First-principles data

Formula & Space group & Functional & Bulk modulus [GPa] \\
\hline
tetragonal intermetallic CaAuBi2 & P4/nmm & PET-MAD-S 1.6 (machine-learned potential) & 49 \\
tetragonal intermetallic Mn3Pt12Ga & P4/mmm & MACE-MPA-0 (machine-learned potential) & 228 \\
MgRhZn & I4/mmm & PET-OMat-S (machine-learned potential) & 84 \\
Y3Au2Ga & P4/mmm & DFT (r2SCAN) & 84 \\
tetragonal Mn2Zr2CGe2 & I4/mmm & MACE-MPA-0 (machine-learned potential) & 124 \\
tetragonal ordered Sr0.5Ca0.5Te2 & P4/nbm & SevenNet-0 (machine-learned potential) & 34 \\
tetragonal intermetallic NbMo & P4/nmm & DFT-PBEsol & 231 \\
tetragonal ordered Cs0.5Rb0.5Sn2Br5 & I422 & SevenNet-0+D3(BJ) (machine-learned potential) & 13 \\